{"compound": "hexagonal Cs2TiGe3O9", "space_group": "P63/m", "method": "r2SCAN", "gap slope with pressure [meV/GPa]": 53.6, "calculated gap slope with log volume [eV]": -3.74, "calculated least direct gap slope with log volume [eV]": -4.02, "hydrostatic bulk modulus [GPa]": 69.9}
{"compound": "trigonal CsKNbF6", "space_group": "P-31c", "method": "r2SCAN", "volume [Å³/atom]": 22.5}
{"compound": "ScTaN2", "space_group": "R3m", "method": "r2SCAN", "mean Bader basin volume (Sc) [Å³]": 8.5, "mean Bader basin volume (Ta) [Å³]": 11.8, "mean Bader basin volume (N) [Å³]": 11.6}
{"compound": "A15 Nb3Ga", "method": "r2SCAN", "interband ε2 (3 eV)": 24, "interband ε2 (5 eV)": 10}
{"compound": "orthorhombic V2CrCo3", "space_group": "Cmmm", "method": "r2SCAN", "volume [Å³/atom]": 11.9}
{"compound": "LaAg10Zn2", "space_group": "Fmmm", "method": "r2SCAN", "nearest neighbours (Ag–Ag) [Å]": 2.68, "nearest neighbours (Zn–Zn) [Å]": 2.68, "nearest neighbours (Ag–Zn) [Å]": 2.69, "nearest neighbours (La–Ag) [Å]": 3.33}
{"compound": "orthorhombic GaVO4", "space_group": "Pnc2", "method": "r2SCAN", "bulk modulus [GPa]": 199}
{"compound": "monoclinic Pr2Nd2NCl5", "space_group": "C2/m", "method": "HSE06", "remark": "4f levels left out", "calculated band gap [eV]": 0.00}
{"compound": "monoclinic VTe2", "space_group": "C2/m", "method": "r²SCAN+rVV10", "elastic constant (C44) [GPa]": 17.5, "elastic constant (C55) [GPa]": 18.9, "elastic constant (C66) [GPa]": 23.6, "elastic constant (C15) [GPa]": -8.5, "elastic constant (C25) [GPa]": 8.1, "elastic constant (C35) [GPa]": -0.9}
{"compound": "beta-GaN", "method": "r²SCAN shifted to the HSE06 gap", "onset of direct absorption at 10 per μm [eV]": 4.01, "direct absorption at 589 nm [per μm]": 0.00, "efficiency of an ideal solar cell 0.5 μm thick by direct absorption [%]": 4.3}
{"compound": "monoclinic C12H12O6P2Pb", "space_group": "C2/c", "method": "r²SCAN+rVV10", "mean Bader basin volume (Pb) [Å³]": 21.3, "mean Bader basin volume (H) [Å³]": 5.8, "mean Bader basin volume (C) [Å³]": 12.1, "mean Bader basin volume (P) [Å³]": 3.5, "mean Bader basin volume (O) [Å³]": 16.8}
{"compound": "orthorhombic Ca4InSn3", "space_group": "Pmm2", "method": "r2SCAN", "mean interband ε2 from 800 to 2500 nm": 8.5}
{"compound": "MnNi2Rh3", "space_group": "Cmmm", "method": "r2SCAN", "calculated band gap [eV]": 0.00}
{"compound": "Cu2ScCrO4", "space_group": "P-3m1", "method": "r²SCAN+U", "volume [Å³/atom]": 11.8}
{"compound": "NaNpI6", "space_group": "R-3", "method": "r²SCAN+rVV10", "formation energy [eV/atom]": -0.98}
{"compound": "orthorhombic La2NiRh2", "space_group": "Cmce", "method": "r2SCAN", "unscreened plasma energy of free electrons [eV]": 2.45, "least unscreened plasma energy over polarisations [eV]": 2.37, "lowest plasmon [eV]": 10.33, "sunlight absorbed by an opaque piece [%]": 44, "daylight through a 10 nm film [%]": 20, "width of hyperbolic range [eV]": 0.00}
{"compound": "monoclinic RbSm(CO3)2", "space_group": "C2/c", "method": "r2SCAN", "mean Bader basin volume (Rb) [Å³]": 25.1, "mean Bader basin volume (Sm) [Å³]": 15.1, "mean Bader basin volume (C) [Å³]": 3.2, "mean Bader basin volume (O) [Å³]": 15.7}
{"compound": "rhombohedral Ni2CoTeO6", "space_group": "R3", "method": "r²SCAN+U", "nearest neighbours (Te–O) [Å]": 1.92, "nearest neighbours (Co–O) [Å]": 2.03, "nearest neighbours (Ni–O) [Å]": 2.03}
{"compound": "monoclinic Sc6Ge2BiSe3", "space_group": "C2/m", "method": "r2SCAN", "bulk modulus [GPa]": 76}
{"compound": "rhombohedral Mn3TiP6Te2O24", "space_group": "R3", "method": "HSE06", "sizes of the largest moments within atomic spheres (Mn) [μB]": 4.33}
{"compound": "rhombohedral CaPdPt2", "space_group": "R-3m", "method": "r2SCAN", "formation energy [eV/atom]": -0.78}
{"compound": "rhombohedral ordered Hf0.75Zr0.25Co2", "space_group": "R3m", "method": "r2SCAN", "states at Fermi level with spin-orbit coupling [per eV per atom]": 0.47, "cohesive energy with spin-orbit coupling [eV/atom]": 5.32}
{"compound": "hexagonal YbAgSn", "space_group": "P-6m2", "method": "r2SCAN", "nearest neighbours (Ag–Sn) [Å]": 2.76, "nearest neighbours (Yb–Ag) [Å]": 3.14, "nearest neighbours (Yb–Sn) [Å]": 3.19}
{"compound": "orthorhombic Hf6NiRh5", "space_group": "Immm", "method": "r2SCAN", "mean Bader basin volume (Hf) [Å³]": 13.5, "mean Bader basin volume (Ni) [Å³]": 17.4, "mean Bader basin volume (Rh) [Å³]": 21.2}
{"compound": "PtGaSn", "space_group": "F-43m", "method": "r2SCAN", "calculated band gap [eV]": 0.00}
{"compound": "ScZr2", "space_group": "C2/m", "method": "r2SCAN", "reflectance (450 nm) [%]": 60, "reflectance (550 nm) [%]": 60, "reflectance (633 nm) [%]": 59, "reflectance (650 nm) [%]": 58}
{"compound": "AuIn4", "space_group": "Ccce", "method": "r2SCAN", "width of hyperbolic range [eV]": 0.00, "mean interband ε2 from 800 to 2500 nm": 68}
{"compound": "orthorhombic PuReB2", "space_group": "Pnma", "method": "r2SCAN", "magnetic moment [μB/atom]": 0.00}
{"compound": "trigonal RaCd2P2", "space_group": "P-3m1", "method": "r²SCAN+rVV10", "electron density of states mass [m_e]": 0.11, "effective density of conduction states at 300 K [per cm³]": 9.1e+17, "distance to the next conduction band [eV]": 0.20, "hole mass [m_e]": 0.45, "hole density of states mass [m_e]": 0.90, "effective density of valence states at 300 K [per cm³]": 2.2e+19}
{"compound": "monoclinic Tl3Y2NpS6", "space_group": "C2/m", "method": "r²SCAN+rVV10", "band centre from the valence band top (filled shells, Np 5f) [eV]": -0.30, "electrons per atom (filled shells, S 3p)": 4.7, "band centre from the valence band top (filled shells, S 3p) [eV]": -2.96}
{"compound": "Zr2Au3Ga", "space_group": "Fmmm", "method": "r2SCAN", "states at the Fermi level [per eV per atom]": 0.48}
{"compound": "orthorhombic FePtO4", "space_group": "Cmmm", "method": "r²SCAN+U", "absorption of a small sphere in water (400 to 700 nm) [μm²/μm³]": 8.3, "absorption of a small sphere in water (700 to 1350 nm) [μm²/μm³]": 12}